Simulation summary

Calculations on manganese replacing boron in zinc-blende boron nitride (charge +1, spin 1/2, about D2d symmetry, nucleus: B with 4 N at 1.55 to 1.57 Å, 4.44 Å from the atom with the most spin, mean of 4 alike) with r2SCAN on HSE06 geometries yield a C_Q(¹¹B) of -0.17 MHz and a Voronoi spin population of the atom of 0.000 electrons.